Calculated properties

SnMoSe<sub>4</sub> (Cm), external pressure of 4 GPa by HSE06 → DOS near E<sub>F</sub> (about ±0.2 eV) 0.260 states/eV per atom
Pt<sub>4</sub>Cu<sub>3</sub> (R3) by PBEsol → DOS near E<sub>F</sub> (about ±0.2 eV) 0.800 states/eV per atom
BaLaFe<sub>2</sub>O<sub>6</sub> (P4/mmm) by LDA → DOS near E<sub>F</sub> (about ±0.2 eV) 0.386 states/eV per atom, spin polarization P close to the Fermi level -48.76 %, largest local magnetic moment (spin contribution) 2.762 μ_B
Zr3TiNb2Ge4 (Amm2), +6.75% shear strain between [001] and [010] by r²SCAN+SOC → DOS near E<sub>F</sub> (about ±0.2 eV) 0.466 states/eV per atom
Au<sub>5</sub>In (P4/mmm) by PBEsol → DOS near E<sub>F</sub> (about ±0.2 eV) 0.340 states/eV per atom, energy per atom referenced to the R32 structure 35.37 meV/atom
HfTaSnS<sub>6</sub> (P3m1), constrained to the HfTaSnSe<sub>6</sub> lattice by rev-vdW-DF2 → DOS near E<sub>F</sub> (about ±0.2 eV) 0.310 states/eV per atom
WCo<sub>5</sub> (Cmmm), biaxially strained by +2.4% in the (001) plane by r2SCAN → DOS near E<sub>F</sub> (about ±0.2 eV) 0.862 states/eV per atom, spin polarization P close to the Fermi level -48.25 %, largest local magnetic moment (spin contribution) 1.682 μ_B
Co6BGa2 (P-62m), spins ferromagnetic by PBEsol → DOS near E<sub>F</sub> (about ±0.2 eV) 1.298 states/eV per atom, spin polarization P close to the Fermi level -58.69 %, largest local magnetic moment (spin contribution) 1.099 μ_B
PdNi<sub>4</sub>Ag (F-43m), constrained to the PdCu<sub>4</sub>Ag lattice by r2SCAN (remark: doubtful) → DOS near E<sub>F</sub> (about ±0.2 eV) 1.041 states/eV per atom, spin polarization P close to the Fermi level -68.66 %, largest local magnetic moment (spin contribution) 0.660 μ_B
FeNi<sub>4</sub>In<sub>5</sub> (P4/mmm) by TM → DOS near E<sub>F</sub> (about ±0.2 eV) 0.511 states/eV per atom, largest local magnetic moment (spin contribution) 2.217 μ_B
Hf2VAl (P4/mmm), on the lattice of Hf2VIn by LDA → DOS near E<sub>F</sub> (about ±0.2 eV) 1.212 states/eV per atom, Fermi velocity averaged over the Fermi surface 2.603 10⁵ m/s, spin polarization P close to the Fermi level -21.80 %, largest local magnetic moment (spin contribution) 0.481 μ_B
diindium selenide (C2/m), external pressure of 4 GPa by BEEF-vdW → DOS near E<sub>F</sub> (about ±0.2 eV) 0.175 states/eV per atom